DFT results

cubic CaSiO3 perovskite by HISS -> modulus of rigidity (Hill average) 179.8 GPa, Young's modulus E in the Hill approximation 438.3 GPa, single-crystal elastic constant C11 416.6 GPa, single-crystal elastic constant C12 181.3 GPa, single-crystal elastic constant C44 239.0 GPa, ν_VRH 0.219
Zn3SSe2 [I-4m2], (100) face, slab thickness = 3.9 Å by DFT-r2SCAN -> E_vac − E_VBM 6.02 eV
SrSnS2 [P21/m] by PET-OMat-S (machine-learned potential) -> modulus of rigidity (Hill average) 21.94 GPa, Young's modulus E in the Hill approximation 55.82 GPa, ν_VRH 0.272, longitudinal wave velocity of the polycrystalline aggregate 4.105 km/s, aggregate shear-wave velocity V_S 2.297 km/s, Debye temperature from elastic constants 253.8 K
ordered Hf0.5Ti1.5CN [P4mm] by SevenNet-l3i5 (machine-learned potential) -> modulus of rigidity (Hill average) 160.8 GPa, Young's modulus E in the Hill approximation 399.1 GPa, single-crystal elastic constant C11 458.6 GPa, single-crystal elastic constant C12 174.4 GPa, single-crystal elastic constant C13 133.7 GPa, single-crystal elastic constant C33 509.5 GPa
ErAuCu4 [F-43m], Zn substituting for Cu, 25% Zn by DFT-HSE06 (remark: doubtful: the cells may be in different spin or electronic states, so their differences needn't come from the stated change) -> density of states within about 0.4 eV of the Fermi energy 0.331 states/eV per atom, spin polarisation near the Fermi level -2.23 %, total spin magnetic moment of the cell 3.026 μB, highest spin moment of any atom 3.022 μB
AuAg8In3 [P3m1] by r2SCAN+rVV10 (remark: doubtful) -> density of states within about 0.4 eV of the Fermi energy 0.234 states/eV per atom
ZnHg6Se3Te4 [Cm], neutral native Se interstitial, simulation box of 42 atoms by BEEF-vdW -> calculated electronic gap between occupied and empty levels 0.000 eV
CdZrF6 (cadmium zirconium fluoride) [Fm-3m], (001) face, slab thickness = 16.9 Å by DFT-PBEsol -> E_vac − E_VBM 9.76 eV